DFT results

| Formula | Symmetry | Functional | Remark | ω_max(Γ) [cm⁻¹] |
|---|---|---|---|---|
| orthorhombic NbRu7 | #35 | PET-OMat-S (machine-learned potential) | without LO-TO splitting | 231 |